Simulation summary

Q: What does PBEsol ΔSCF on r2SCAN+rVV10 geometries give for a surface W atom (bonded to 2 O and 10 W, and to Cl of the adsorbate; 1.1 Å below the adsorbate-free surface's top heavy atom) beside reacted SiMe3Cl (split into C3H9Si (on O) and Cl (on W)) on W(110) with one threefold-site O atom per two top-layer W atoms (2×1 periodicity) (coverage 0.88 per nm²) (remark: its lab check passed, but had no case like this; other products may be lower)?
A: The BE(W 4f7/2) relative to the Fermi edge with single-line experimental calibration is 31.82 eV and the EB(W 4f7/2) − EB(substrate W 4f7/2) is 0.43 eV.

Q: What does RPBE ΔSCF on r2SCAN+rVV10 geometries give for a W atom (bonded to 5 Cl, and to 3 Rh of the surface) of intact adsorbed WCl5 on clean Rh(111) (coverage 1.01 per nm²) (remark: its lab check passed, but had no case like this; includes a rearrangement of the slab; may be in another magnetic state; its calibration, in a metal, may not carry over; at best metastable, as a reacted form is lower; less sure for a transition metal in a compound)?
A: The BE(W 4f7/2) relative to the Fermi edge with single-line experimental calibration is 32.22 eV.

Q: What does r2SCAN ΔSCF on r2SCAN+rVV10 geometries give for a W atom (bonded to 5 Cl, and to 3 Ir of the surface) of intact adsorbed WCl5 on clean Ir(111) (coverage 0.98 per nm²) (remark: its lab check passed, but had no case like this; its calibration, in a metal, may not carry over; about the mean of a spin-split line; less sure for a transition metal in a compound)?
A: The BE(W 4f7/2) relative to the Fermi edge with single-line experimental calibration is 32.44 eV.

Task: estimate the PBEsol ΔSCF on r2SCAN+rVV10 geometries result for a W atom (bonded to 6 F) of intact adsorbed WF6 on fluorinated monoclinic HfO2(-111) surface (18.3 F/nm²) (coverage 0.76 per nm²) (remark: its lab check passed, but had no case like this; the surface is metastable, as it has a lower form; its calibration, in a metal, may not carry over; a bond of the surface opens; less sure, as electrons probably drifted into a level that the hole pulls down; functionals disagree widely; less sure for a transition metal in a compound).
Answer: binding energy Eb of the tungsten 4f7/2 level with respect to the vacuum level of the surface without adsorbates (calibrated to one measured line) 44.96 eV

Q: What does r2SCAN ΔSCF on r2SCAN+rVV10 geometries give for a W atom (in C10H24N3O3W; bonded to 3 N, and to O of the surface) of the adsorbed product of the step O-W(NtBu)2(NMe2)* + O3 → O-W(NtBu)2(NMeCH2-OOOH)* (earlier: W(NtBu)2(NMe2)2 binds at O-H and loses NMe2 as HNMe2) on SiO2(101) (α-cristobalite, single SiOH: 4.9 nm⁻²) (coverage 0.61 per nm²) (remark: its lab check passed, but had no case like this; its calibration, in a metal, may not carry over; the product may have lower forms; less sure for a transition metal in a compound)?
A: The binding energy Eb of the tungsten 4f7/2 level with respect to the vacuum level of the surface without adsorbates (calibrated to one measured line) is 39.32 eV.

Task: estimate the LAK ΔSCF on r2SCAN geometries result for a W atom (bonded to 1 H at 1.85 Å and 10 W at 2.74 to 3.23 Å; bonded to the added H; 3.1 Å into the electrode from the electrode's outer plane that the polarization points away from) at interstitial H (3.0 Å into the electrode from the electrode's outer plane that the polarization points towards) in a stack of W(001)/o-Hf0.5Zr0.5O2/W(001) capacitor (remark: atoms' shifts narrowly missed their lab check; one small model of the interface).
Answer: W 4f7/2 XPS peak position in binding energy (EF = 0, calibrated to one measured peak) 31.19 eV and ΔEB(W 4f) relative to the electrode-interior average without the defect 0.18 eV

Task: estimate the PBEsol ΔSCF on r2SCAN+rVV10 geometries result for a W atom (in Cl4W; bonded to 4 Cl, and to 3 Ru of the surface) of reacted WCl6 (split into Cl4W (on Ru) and 2 × Cl (on Ru)) on bare Ru(0001) (coverage 0.99 per nm²) (remark: its lab check passed, but had no case like this; its calibration, in a metal, may not carry over; other products may be lower; less sure for a transition metal in a compound).
Answer: BE(W 4f7/2) relative to the Fermi edge with single-line experimental calibration 32.16 eV